[r²SCAN] BaPaPN₄ (#11): electrons per atom (filled shells, Ba 5p) = 5.9, band centre from the valence band top (filled shells, Ba 5p) = -12.04 eV, electrons per atom (filled shells, Pa 6d) = 1.8, band centre from the valence band top (filled shells, Pa 6d) = -3.38 eV, electrons per atom (filled shells, Pa 5f) = 1.5, band centre from the valence band top (filled shells, Pa 5f) = -1.72 eV
[r2SCAN+U] MnTiV₂O₆ (#1): electrons per atom (filled shells, O 2p) = 5.0, band centre from the valence band top (filled shells, O 2p) = -4.54 eV
[r²SCAN] WMoSn (#139): electrons per atom (filled shells, Sn 5p) = 2.6, band centre from the Fermi level (filled shells, Sn 5p) = -3.63 eV
[r²SCAN] AlGe (#44): electrons per atom (filled shells, Al 3p) = 1.8, band centre from the Fermi level (filled shells, Al 3p) = -4.15 eV, electrons per atom (filled shells, Ge 4s) = 1.3, band centre from the Fermi level (filled shells, Ge 4s) = -8.52 eV, electrons per atom (filled shells, Ge 4p) = 2.9, band centre from the Fermi level (filled shells, Ge 4p) = -2.84 eV
[r²SCAN] Sc4Rh3Ir (I4/mmm): electrons per atom (filled shells, Sc 3d) = 1.8, band centre from the Fermi level (filled shells, Sc 3d) = -2.82 eV, electrons per atom (filled shells, Rh 4d) = 8.4, band centre from the Fermi level (filled shells, Rh 4d) = -2.95 eV, electrons per atom (filled shells, Ir 5d) = 8.1, band centre from the Fermi level (filled shells, Ir 5d) = -3.15 eV
[r²SCAN] TaW₅ (#12): electrons per atom (filled shells, Ta 5d) = 4.0, band centre from the Fermi level (filled shells, Ta 5d) = -2.69 eV, electrons per atom (filled shells, W 5d) = 4.9, band centre from the Fermi level (filled shells, W 5d) = -2.90 eV
[r²SCAN] neodymium hexaboride (#221): electrons per atom (filled shells, Nd 5d) = 1.7, band centre from the Fermi level (filled shells, Nd 5d) = -4.68 eV, electrons per atom (filled shells, B 2p) = 2.5, band centre from the Fermi level (filled shells, B 2p) = -6.08 eV
[r²SCAN] CuSn (#62): electrons per atom (filled shells, Cu 3d) = 9.7, band centre from the Fermi level (filled shells, Cu 3d) = -3.47 eV, electrons per atom (filled shells, Sn 5s) = 1.6, band centre from the Fermi level (filled shells, Sn 5s) = -7.10 eV, electrons per atom (filled shells, Sn 5p) = 2.7, band centre from the Fermi level (filled shells, Sn 5p) = -3.51 eV
[r2SCAN+U] Ag₃Mn(PO₄)₂ (#2): electrons per atom (filled shells, O 2p) = 5.1, band centre from the valence band top (filled shells, O 2p) = -3.99 eV
[r²SCAN] MnRh₄Ga₃ (#166): electrons per atom (filled shells, Mn 3d) = 5.5, band centre from the Fermi level (filled shells, Mn 3d) = -2.99 eV, electrons per atom (filled shells, Rh 4d) = 8.4, band centre from the Fermi level (filled shells, Rh 4d) = -2.90 eV, electrons per atom (filled shells, Ga 4s) = 1.0, band centre from the Fermi level (filled shells, Ga 4s) = -7.82 eV
[r²SCAN] LaCoPdGe₂ (#119): electrons per atom (filled shells, La 5d) = 2.2, band centre from the Fermi level (filled shells, La 5d) = -2.49 eV, electrons per atom (filled shells, La 4f) = 0.2, band centre from the Fermi level (filled shells, La 4f) = -1.93 eV, electrons per atom (filled shells, Co 3d) = 7.8, band centre from the Fermi level (filled shells, Co 3d) = -2.23 eV
[r²SCAN] Ti4Cr2Ge3C3 (C2/c): electrons per atom (filled shells, Ge 4p) = 2.9, band centre from the Fermi level (filled shells, Ge 4p) = -3.53 eV, electrons per atom (filled shells, C 2p) = 3.3, band centre from the Fermi level (filled shells, C 2p) = -4.03 eV
[r²SCAN] Ge(PO₄)F (#62): electrons per atom (filled shells, Ge 4s) = 0.5, band centre from the valence band top (filled shells, Ge 4s) = -9.74 eV, electrons per atom (filled shells, Ge 4p) = 0.9, band centre from the valence band top (filled shells, Ge 4p) = -6.53 eV, electrons per atom (filled shells, P 3p) = 1.1, band centre from the valence band top (filled shells, P 3p) = -5.44 eV
[r²SCAN] Sc₃NbCo₈ (#160): electrons per atom (filled shells, Sc 3d) = 2.0, band centre from the Fermi level (filled shells, Sc 3d) = -2.28 eV, electrons per atom (filled shells, Nb 4d) = 4.4, band centre from the Fermi level (filled shells, Nb 4d) = -2.62 eV, electrons per atom (filled shells, Co 3d) = 7.8, band centre from the Fermi level (filled shells, Co 3d) = -2.50 eV
[r²SCAN] Zr4AgZn (P4/mmm): electrons per atom (filled shells, Zr 4d) = 3.2, band centre from the Fermi level (filled shells, Zr 4d) = -1.58 eV, electrons per atom (filled shells, Ag 4d) = 9.7, band centre from the Fermi level (filled shells, Ag 4d) = -5.44 eV, electrons per atom (filled shells, Zn 3d) = 9.9, band centre from the Fermi level (filled shells, Zn 3d) = -7.38 eV
[r2SCAN+rVV10] EuMn2O8 (P-3m1): electrons per atom (filled shells, Eu 5d) = 0.9, band centre from the Fermi level (filled shells, Eu 5d) = -4.65 eV, electrons per atom (filled shells, Eu 4f) = 6.4, band centre from the Fermi level (filled shells, Eu 4f) = -0.67 eV, electrons per atom (filled shells, Mn 3d) = 4.7, band centre from the Fermi level (filled shells, Mn 3d) = -5.95 eV
[r²SCAN] Hf3RuAl3Si2 (P-62m): electrons per atom (filled shells, Hf 5d) = 3.1, band centre from the Fermi level (filled shells, Hf 5d) = -2.89 eV, electrons per atom (filled shells, Ru 4d) = 7.6, band centre from the Fermi level (filled shells, Ru 4d) = -2.82 eV, electrons per atom (filled shells, Al 3p) = 2.2, band centre from the Fermi level (filled shells, Al 3p) = -4.28 eV
[r²SCAN] LiSr₂Si₃ (#70): electrons per atom (filled shells, Si 3p) = 3.5, band centre from the Fermi level (filled shells, Si 3p) = -2.57 eV
[r²SCAN] YGa (#63): electrons per atom (filled shells, Y 4d) = 1.9, band centre from the Fermi level (filled shells, Y 4d) = -1.55 eV, electrons per atom (filled shells, Ga 4s) = 1.1, band centre from the Fermi level (filled shells, Ga 4s) = -6.19 eV, electrons per atom (filled shells, Ga 4p) = 2.5, band centre from the Fermi level (filled shells, Ga 4p) = -1.80 eV
[r²SCAN] LaAl₃Si₂ (#191): electrons per atom (filled shells, Si 3p) = 2.9, band centre from the Fermi level (filled shells, Si 3p) = -3.73 eV
[r²SCAN] Pt₂Ag₄Au₃ (#12): electrons per atom (filled shells, Pt 5d) = 9.2, band centre from the Fermi level (filled shells, Pt 5d) = -2.42 eV, electrons per atom (filled shells, Ag 4d) = 9.9, band centre from the Fermi level (filled shells, Ag 4d) = -4.52 eV, electrons per atom (filled shells, Au 5d) = 9.8, band centre from the Fermi level (filled shells, Au 5d) = -4.25 eV
[r²SCAN] Zr₄SnN₃ (#194): electrons per atom (filled shells, Zr 4d) = 2.7, band centre from the Fermi level (filled shells, Zr 4d) = -3.68 eV, electrons per atom (filled shells, Sn 5s) = 1.4, band centre from the Fermi level (filled shells, Sn 5s) = -7.99 eV, electrons per atom (filled shells, Sn 5p) = 2.7, band centre from the Fermi level (filled shells, Sn 5p) = -3.60 eV
[r²SCAN] Y₂Pd₆As₃ (#189): electrons per atom (filled shells, Y 4d) = 2.0, band centre from the Fermi level (filled shells, Y 4d) = -3.05 eV, electrons per atom (filled shells, Pd 4d) = 9.2, band centre from the Fermi level (filled shells, Pd 4d) = -3.44 eV, electrons per atom (filled shells, As 4s) = 1.5, band centre from the Fermi level (filled shells, As 4s) = -12.37 eV
[r²SCAN] PtCuAuZn (#47): electrons per atom (filled shells, Zn 3d) = 10, band centre from the Fermi level (filled shells, Zn 3d) = -7.58 eV
[r²SCAN] BaAgF₄ (#63): electrons per atom (filled shells, Ag 4d) = 9.4, band centre from the Fermi level (filled shells, Ag 4d) = -3.00 eV, electrons per atom (filled shells, Ba 5p) = 5.9, band centre from the Fermi level (filled shells, Ba 5p) = -11.36 eV, electrons per atom (filled shells, F 2p) = 5.7, band centre from the Fermi level (filled shells, F 2p) = -3.89 eV
[r²SCAN] Sr₃PtAu₃ (#12): electrons per atom (filled shells, Pt 5d) = 9.5, band centre from the Fermi level (filled shells, Pt 5d) = -2.54 eV, electrons per atom (filled shells, Au 5d) = 9.8, band centre from the Fermi level (filled shells, Au 5d) = -4.64 eV
[r²SCAN] PrRuO₃ (#62): electrons per atom (filled shells, Pr 5d) = 1.2, band centre from the valence band top (filled shells, Pr 5d) = -4.98 eV, electrons per atom (filled shells, Ru 4d) = 6.3, band centre from the valence band top (filled shells, Ru 4d) = -2.74 eV, electrons per atom (filled shells, O 2p) = 4.9, band centre from the valence band top (filled shells, O 2p) = -4.66 eV
[r2SCAN+rVV10] BiIn3Te6 (P21/m): electrons per atom (filled shells, Bi 6s) = 1.9, band centre from the valence band top (filled shells, Bi 6s) = -11.24 eV, electrons per atom (filled shells, Bi 6p) = 2.6, electrons per atom (filled shells, In 5s) = 1.2, band centre from the valence band top (filled shells, In 5s) = -6.16 eV, electrons per atom (filled shells, In 5p) = 1.7
[r2SCAN+rVV10] Bi₄InSe₇ (#164): electrons per atom (filled shells, Bi 6s) = 2.0, band centre from the Fermi level (filled shells, Bi 6s) = -11.23 eV, electrons per atom (filled shells, Bi 6p) = 2.4, electrons per atom (filled shells, In 5s) = 1.3, band centre from the Fermi level (filled shells, In 5s) = -5.02 eV, electrons per atom (filled shells, In 5p) = 1.4
[r2SCAN+U] Na₂CuVF₇ (#62): electrons per atom (filled shells, Cu 3d) = 9.1, band centre from the valence band top (filled shells, Cu 3d) = -2.50 eV, electrons per atom (filled shells, V 3d) = 2.9, band centre from the valence band top (filled shells, V 3d) = -2.58 eV, electrons per atom (filled shells, F 2p) = 5.7, band centre from the valence band top (filled shells, F 2p) = -4.94 eV
[r2SCAN+rVV10] WMoSe₂S₂ (#187): electrons per atom (filled shells, S 3p) = 4.3, band centre from the valence band top (filled shells, S 3p) = -4.13 eV
[r²SCAN] Hf₄InSnC₂ (#187): electrons per atom (filled shells, Sn 5s) = 1.4, band centre from the Fermi level (filled shells, Sn 5s) = -7.90 eV, electrons per atom (filled shells, Sn 5p) = 2.8, band centre from the Fermi level (filled shells, Sn 5p) = -3.42 eV, electrons per atom (filled shells, C 2p) = 3.3, band centre from the Fermi level (filled shells, C 2p) = -3.86 eV